First-principles data

Within PBEsol ΔSCF on r²SCAN+rVV10 geometries, a surface Ga atom (bonded to 3 N, and to Cl of the adsorbate; 0.1 Å below the adsorbate-free surface's top heavy atom) beside reacted AlCl3 (split into AlCl2 (on Ga and N) and Cl (on Ga)) on bare (10-10) face of GaN (adsorbed at an areal density of 1.01/nm²) (remark: its lab check passed, but had no case like this; its calibration, in a metal, may not carry over; other products may be lower) is found to have a core-level Ga 2p3/2 binding energy (from the vacuum level of the adsorbate-free surface, calibrated to one measured line) of 1122.43 eV. Within r²SCAN ΔSCF on r²SCAN+rVV10 geometries, a surface Ga atom (bonded to 3 As, and to N of the adsorbate; 0.6 Å below the adsorbate-free surface's top heavy atom) beside intact adsorbed aniline on bare (110) face of In0.5Ga0.5As (adsorbed at an areal density of 0.69/nm²) (remark: its lab check passed, but had no case like this; the alloy is an ordered stand-in; its calibration, in a metal, may not carry over) is found to have a core-level Ga 2p3/2 binding energy (from the vacuum level of the adsorbate-free surface, calibrated to one measured line) of 1121.87 eV. Within r²SCAN ΔSCF on r²SCAN+rVV10 geometries, a Ga atom (in C4H10GaO; bonded to O and C, and to 2 O of the surface) of the adsorbed product of the step O-GaEt2* + N2O → O-GaEt(OEt)* + N2 (earlier: GaEt3 binds at O-H and loses Et as C2H6) on hydroxyl-covered β-Ga2O3(010) slab with 5.8 terminal and 5.8 bridging OH per nm² of surface (adsorbed at an areal density of 0.73/nm²) (remark: its lab check passed, but had no case like this; its calibration, in a metal, may not carry over; the product may have lower forms) is found to have a core-level Ga 2p3/2 binding energy (from the vacuum level of the adsorbate-free surface, calibrated to one measured line) of 1122.92 eV. A Ga atom (in C2H5Ga; bonded to C, and to 3 O of the surface) of the adsorbed product of the step O-H* + O-GaEt2* → (O)2GaEt* + C2H6 (earlier: GaEt3 binds at O-H and loses Et as C2H6) on surface-hydroxylated (0001) α-Al2O3 (areal density of bridging OH = 15.3 nm⁻²) (adsorbed at an areal density of 0.73/nm²) was studied in HSE06 ΔSCF on r²SCAN+rVV10 geometries (remark: its lab check passed, but had no case like this; its calibration, in a metal, may not carry over; the product may have lower forms), where its core-level Ga 2p3/2 binding energy (from the vacuum level of the adsorbate-free surface, calibrated to one measured line) equals 1121.03 eV.